DFT results

| compound | case | functional | remark | d(H–C) of the reacting pair at the TS [angstrom] | d(Ru–O) of the reacting pair at the TS [angstrom] | d(O–H) of the reacting pair at the TS [angstrom] | r_TS(Ru–C), shortest of 5 reacting contacts [angstrom] | largest of 5 reacting Ru–C interatomic distances at the saddle point [angstrom] |
|---|---|---|---|---|---|---|---|---|
| methylated amorphous SiO₂ with 2.8 Si-CH₃/nm² and 1.4 OH/nm² (model of SiOCH) | reaction O-H* + RuCp2 → O-Ru(C5H5)* + CpH (RuCp2 = bis(cyclopentadienyl)ruthenium) at a full inhibitor layer of acetic acid (bound by AcOH + OH* → C2H3O2* + H2O; 0.7 per nm²), 1.45 nm² surface unit cell | r2SCAN+rVV10 | one patch of a glass that a learned potential made; the slab may have a lower form | 1.34 | 2.12 | 1.27 | 2.17 | 3.08 |